Simulation summary

With HSEsol, we obtain for the (100) surface of Na2CdSiSe4 in I-4 (13.4 Å film) a conduction band minimum below the vacuum level of 3.4 eV. With r2SCAN meta-GGA, we obtain for the (11-20) surface of BaMgAu2Al2 in P-3m1 (6.7 Å film) a density of states N(E) averaged over approximately E<sub>F</sub> ± 0.2 eV of 0.648 states/eV per atom. Calculations on a neutral Ag-on-W antisite (4-fold site) in YAgW2O8 in C2/m (24-atom cell) with r2SCAN meta-GGA yield an average nearest-neighbor outward relaxation at the defect site of 0.089 Å and a max. displacement of host atoms of 0.586 Å. Calculations on Co2Pt3NiCuAu in P-1 with EAM (force field) yield a Hill shear modulus of 52.73 GPa, an aggregate Young's modulus Y (VRH) of 145.7 GPa, a Γ-point frequency of the computational cell's topmost phonon branch of 268.4 1/cm, an energy relative to the composition-weighted average of Co<sub>2</sub>Pt<sub>3</sub>NiCu<sub>2</sub> and Co<sub>2</sub>Pt<sub>3</sub>NiAu<sub>2</sub> in their C2/m forms of -6.987 meV per atom, a Poisson's ratio (Hill) of 0.382 and a speed of sound (longitudinal, polycrystalline) of 4.121 km/s. With HSE06 hybrid DFT, we obtain for a (001) slab of Y<sub>2</sub>O<sub>3</sub> (thickness of about 13 Å, with substitution of the outermost Y by Gd) a conduction band minimum below the vacuum level of 1.3 eV. Calculations on Ni<sub>2</sub>VP<sub>3</sub> in Pmc2<sub>1</sub>, #26 with HSE06 hybrid DFT (remark: doubtful: it includes the strain energy of another functional's geometry) yield a heat of formation of -0.6 eV per atom. Calculations on a (110) slab of MoO<sub>2</sub> (roughly 10 angstroms thick) with HISS yield a density of states N(E) averaged over approximately E<sub>F</sub> ± 0.2 eV of 0.327 states/eV per atom. With optB88-vdW, we obtain for HfCu<sub>2</sub>Al in P6<sub>3</sub>/mmc, #194 a density of states N(E) averaged over approximately E<sub>F</sub> ± 0.4 eV of 0.365 states/eV per atom. Calculations on La3ScPd12 in P4/mmm with r2SCAN meta-GGA yield a density of states N(E) averaged over approximately E<sub>F</sub> ± 0.4 eV of 0.347 states/eV per atom. Calculations on a (010)-oriented surface of CuBiS<sub>2</sub> in Fdd2, #43 (9.7-Å-thick slab) with DFT (PBEsol) (remark: doubtful: the cells may differ in a second way, such as a distortion that only some of them made, so their differences needn't come from the stated change) yield an ionization potential of 4.7 eV. With DFT (PBEsol), we obtain for FrSnAs in P6<sub>3</sub>mc, #186 a volume per atom of 36 Å3/atom. With PBEsol+DMFT, we obtain for Cs3MnO3 in P1 a max. long-lived d moment (PM state) of 3.842 μB and a largest instantaneous d-shell magnetic moment of 3.936 μB. Calculations on Pb6SnS7 in R-3 with r2SCAN+SOC (remark: doubtful: it includes the strain energy of another functional's geometry) yield a heat of formation of -0.5 eV per atom. Calculations on a substitutional Cd impurity at the Ag site in Pt<sub>3</sub>Ag in I4/mmm, #139 (1 out of 8) with r2SCAN+SOC (remark: doubtful: it includes the strain energy of another functional's geometry) yield an energy of substitution of -0.9 eV. Calculations on In<sub>8</sub>Ga<sub>4</sub>Sb<sub>9</sub>P<sub>3</sub> in Fmm2, #42 with HSE06 hybrid DFT (remark: doubtful: it includes the strain energy of another functional's geometry) yield an energy relative to the composition-weighted average of In<sub>2</sub>GaP<sub>3</sub> and In<sub>2</sub>GaSb<sub>3</sub> in their P-4m2 forms of 25.56 meV per atom. With DD-r2SCANH, we obtain for NaBa<sub>4</sub>B<sub>3</sub>N<sub>6</sub> in Im-3m, #229 a calculated largest gap near E<sub>F</sub> of 4.138 eV and a calculated highest occupied to lowest unoccupied eigenvalue gap of 4.138 eV. With BEEF-vdW, we obtain for CaAlGaB<sub>2</sub>O<sub>7</sub> in R3c, #161 (remark: doubtful) a hole conductivity effective mass (directional harmonic mean) of 6.358 m_0. With HSE06 hybrid DFT, we obtain for the (100) surface of MgCu2SiSe4 in I-42m (14.2 Å film) a calculated smallest valence-to-conduction band gap at the same k-point of 1.939 eV. With r2SCAN meta-GGA, we obtain for a (11-20)-oriented surface of Mo<sub>2</sub>C in R-3m, #166 (5.9-Å-thick slab) an average nearest-neighbor distance of 2.021 Å, a distance between the top and bottom atomic planes of the slab of 4.403 Å and a shortest interatomic distance d<sub>min</sub> of 1.966 Å. Calculations on Ti<sub>4</sub>MnCo<sub>5</sub> in P4/mmm, #123 with r2SCAN meta-GGA (remark: without LO-TO splitting) yield a highest Γ-point phonon frequency of 339 1/cm. With r2SCAN+SOC, we obtain for a neutral Ti vacancy (site 2 of 2) in Ta2Ti3C5 in R-3m (40-atom cell, from the pure elements) (remark: doubtful: it includes the strain energy of another functional's geometry) a defect formation energy of 7.7 eV. With DFT (PBEsol), we obtain for Cd<sub>3</sub>Zn<sub>2</sub>Se<sub>3</sub>Te<sub>2</sub> in Cm, #8 a volume per atom of 28 Å3/atom. With WC, we obtain for a neutral vacant Ag site (site 1 of 2) in Ag<sub>3</sub>SiTe<sub>4</sub> in Pmn2<sub>1</sub>, #31 (32-atom simulation cell, with respect to the elemental phases) (remark: doubtful: it includes the strain energy of another functional's geometry) a defect formation energy of 0.3 eV. Calculations on a substitutional In impurity at the Cu site in Bi<sub>2</sub>CuO<sub>4</sub> in I4/mmm, #139 (1 out of 5) with r2SCAN meta-GGA yield a unit-cell edge length a of 3.988 Å, a lattice parameter c of 12.36 Å, an average nearest-neighbor distance at the 4-coordinate dopant site of 2.078 Å and a per-atom volume change ΔV/V<sub>0</sub> of 2.453 %. With HSE12, we obtain for a (010)-oriented surface of SrYAuSe<sub>3</sub> in P2<sub>1</sub>/m, #11 (8.2-Å-thick slab) a conduction band minimum below the vacuum level of 3.3 eV. Calculations on a (001) slab of Ta<sub>4</sub>Mo (around 8 Å thick, {100} surface in the parent cubic setting) with DFT-LDA yield a density of states N(E) averaged over approximately E<sub>F</sub> ± 0.2 eV of 0.910 states/eV per atom. Calculations on the (100) surface of Mo2RuNi in I4/mmm (7.6 Å film) with DFT (PBEsol) yield a calculated band gap E<sub>g</sub> of 0.0 eV. With MS0, we obtain for CdHgMgO<sub>3</sub> in Cc, #9 (remark: doubtful: it includes the strain energy of another functional's geometry) an energy relative to the composition-weighted average of Hg<sub>2</sub>MgO<sub>3</sub> and Cd<sub>2</sub>MgO<sub>3</sub> in their Cmc21 forms of -4.184 meV per atom. With DFT-LDA, we obtain for MgCdSTe in Pmc2<sub>1</sub>, #26 (remark: doubtful: it includes the strain energy of another functional's geometry) a heat of formation of -0.8 eV per atom. With HSE06 hybrid DFT, we obtain for the (001) surface of TaSn in P213 (5.4 Å film) (remark: doubtful: it includes the strain energy of another functional's geometry) a surface formation energy of 1.4 J m⁻². With DFT (PBEsol), we obtain for Ge<sub>2</sub>BiSbTe<sub>6</sub> in Cm, #8 an average bond length from Bi to its 6 closest atoms of 3.116 Å and an average bond length from Sb to its 6 closest atoms of 3.068 Å. Calculations on a substitutional Al impurity at the Hg site (site 1 of 3) in Hg<sub>3</sub>Zn<sub>4</sub>Te<sub>7</sub> in P1, #1 (1 out of 6) with r2SCAN meta-GGA yield a unit-cell edge length a of 4.447 Å, a unit-cell edge length b of 9.977 Å, a lattice parameter c of 10.95 Å, an average nearest-neighbor distance at the 4-coordinate dopant site of 2.654 Å and a per-atom volume change ΔV/V<sub>0</sub> of -0.162 %.